| crystal | space group | method | result |
|---|---|---|---|
| PuSe₄ThTl₂ | P2/m | r2SCAN+rVV10 | density of states at the Fermi level 0.24 per eV per atom |
| AgBa₂O₆Te | I4/m | hybrid DFT (HSE06) | largest unsigned sphere-projected magnetic moment among silver sites 0.49 Bohr magnetons; largest unsigned sphere-projected magnetic moment among oxygen sites 0.10 Bohr magnetons |
| AmF₇Ge | P2₁ | r2SCAN shifted to the HSE06 gap | refractive index at 589 nm in a direction 24° from the a axis 1.48; RI at 589 nm (along b) 1.49; 589 nm refractive index for polarization 36° off the c-axis 1.51 |
| Rb2PuBr4Cl2 | C2/m | r2SCAN+U | Rb 4p electron count per atom (filled states) 6.0; occupied Rb 4p band center relative to the valence band maximum -9.21 eV; Pu 6d electron count per atom (filled states) 2.3; Pu 5f electron count per atom (filled states) 4.9; occupied Pu 5f band center relative to the valence band maximum -1.55 eV; Br 4p electron count per atom (filled states) 5.4 |
| AgMg₃Pd | Cmcm | DFT (r2SCAN) | real relative permittivity (n² − k²) at 633 nm -9.3; absorptive part ε2 of the complex permittivity for 633 nm light 10 |
| CaLa5Ga3 | P63/mcm | DFT (r2SCAN) | atomic volume 29.1 A^3/atom |
| Cl₅FeFr₃ | I4/mcm | r2SCAN+U+rVV10 | μ0M 0.15 T |
| C₂CrFrO₆ | R-3 | r2SCAN+U shifted to the HSE06 gap | refractive index at 589 nm (E ⊥ c) 1.83; refractive index along the c axis at 589 nm 1.62 |
| Nb₂VW | P4/mmm | DFT (r2SCAN) | niobium electric field gradient (Vzz) -5.91 ×10²¹ V/m²; asymmetry parameter of the electric field gradient at Nb 0.49; magnitude of e²qQ/h at the Nb site 45.7 MHz; position of the highest-frequency peak in the niobium NQR spectrum 7.47 MHz; vanadium electric field gradient (Vzz) 0.63 ×10²¹ V/m²; asymmetry parameter of the electric field gradient at V 0.08 |
| Cl₃KNaTl | P2₁/m | r2SCAN+rVV10 | magnitude of e²qQ/h at the Na site 2.19 MHz; position of the highest-frequency peak in the sodium NQR spectrum 1.21 MHz; thallium electric field gradient (Vzz) -10.5 ×10²¹ V/m²; asymmetry parameter of the electric field gradient at Tl 0.25 |
| Ag₂Cl₉PdRb₃ | P-3m1 | r2SCAN+rVV10 | Rb 4p electron count per atom (filled states) 6.0; rubidium 4p band centre (filled states only, Fermi level at zero) -9.72 eV; Ag 4d electron count per atom (filled states) 9.6; silver 4d band centre (filled states only, Fermi level at zero) -3.26 eV; Pd 4d electron count per atom (filled states) 8.5; palladium 4d band centre (filled states only, Fermi level at zero) -3.36 eV |
| C₁₈H₁₆N₂O₂ | P-1 | r2SCAN+rVV10 shifted to the HSE06 gap | refractive index at 589 nm in a direction 25° from the a axis 1.71; index of refraction at 589 nm along a principal axis tilted 36° from b 1.84; 589 nm refractive index for polarization 26° off the c-axis 2.34 |